Crystal & Symmetry & Case & Theory & Remark & Result \\
\hline
Mo5As4 & I4/m & - & PBEsol & - & V/N 17 Å³/atom \\
BN & Fmm2 & neutral N vacancy, 24-atom cell, N-rich & MACE-MPA-0 (machine-learned potential) & doubtful: it includes the strain energy of another functional's geometry & defect formation enthalpy ΔHf 6.5 eV \\
CrB4 & Immm & (110) surface, 9.7 Å film & LDA & doubtful: it includes the strain energy of another functional's geometry & γ_surf 3.0 J/m2 \\
Cd3SSe2 & Imm2 & (100) surface, 4.3 Å film & PBEsol & - & ionization energy 5.9 eV \\
tetragonal HfTiCN & No. 123 & (110) slab, t_film = 4.4 Å & PBE & - & work function φ 2.8 eV \\
trigonal Sn2GeSeTe2 & No. 156 & - & PET-MAD-S 1.6 (machine-learned potential) & - & ΔHf -0.2 eV per atom \\
hexagonal MoWSe2Te2 & No. 187 & neutral selenium vacancy, vs. pure elements, 24 atoms/cell & PBE & doubtful: it includes the strain energy of another functional's geometry & defect formation enthalpy ΔHf 3.4 eV \\
W2MoS3Se3 & - & Br substituting for S (site 2 of 3) in a sheet, 1 in 9 & r2SCAN & - & ionization energy 4.3 eV \\